Simulation summary

| formula | space group | case | theory | remark | formation energy E_f [eV] |
|---|---|---|---|---|---|
| CdAlInTe4 | No. 82 | neutral Cd-site vacancy (VCd), relative to the pure elements, supercell of 35 atoms | DFT (r2SCAN) | - | 2.75 |
| TiAl3 | No. 65 | neutral Ti-site vacancy (VTi), Ti-rich case, periodic cell with 36 atoms | rev-vdW-DF2 | doubtful: it includes the strain energy of another functional's geometry | 1.58 |
| open-framework Si (Si24) | No. 63 | neutral lattice vacancy (VSi) (site 3 of 3), relative to the pure elements, supercell of 36 atoms | EDIP (force field) | - | 2.44 |
| CuGaSTe | No. 160 | neutral Cu-on-Ga antisite defect (CuGa), relative to the pure elements, supercell of 28 atoms | vdW-DF-cx | doubtful: it includes the strain energy of another functional's geometry | 0.96 |
| ordered Sb2S0.5Se1.5Te | No. 1 | neutral Se-site vacancy (VSe) (site 3 of 3), relative to the pure elements, supercell of 30 atoms | rev-vdW-DF2 | - | 1.65 |
| RuIrO4 | No. 65 | neutral O-site vacancy (VO) (next to 2 Ir and 1 Ru), -1.5% equibiaxial strain parallel to (100) ({110} of the underlying tetragonal lattice), 24-atom simulation cell, pure elements as reservoirs | SCAN | doubtful: it includes the strain energy of another functional's geometry | 3.79 |
| HfTiV2O8 | Cmm2 | neutral V vacancy (site 1 of 2), 24-atom cell, from the pure elements | DFT-PBEsol | - | 7.09 |
| Mg6S2Se3Te | No. 156 | neutral Mg-site vacancy (VMg) (next to 3 Se and 1 Te), relative to the pure elements, supercell of 48 atoms | AM05 | doubtful: it includes the strain energy of another functional's geometry | 4.18 |